We ran RPBE on a two-dimensional crystal of ordered MoS₀.₅Se₁.₅ (+4% uniaxial strain along a shortest lattice vector, other dimensions held) and found that its energy relative to the unstrained cell is 15.07 meV/atom and its uniaxial stress, positive in tension is 3.731 N/m. When MoP in P-6m2 (-2.4% biaxial strain in the (0001) plane, other dimensions held) is calculated with DFT-PBE, the mean distance to the nearest neighbour is 2.426 Å, the shortest distance from P to its first shell of neighbours is 2.426 Å and the longest distance from P to its first shell of neighbours is 2.426 Å.